Simulation summary

formula & case & theory & remark & ¹¹⁵In quadrupolar coupling constant C_Q [MHz] \\
\hline
amorphous InGaZnO4 (cooled at 270 K/ps) & In atom (bonded to 5 O at 2.02 to 2.32 Å), defect-free, quenched sample 6 & HSE06 on r²SCAN geometries & such values missed their lab check, which had only other elements; a learned potential made the glass & 227 \\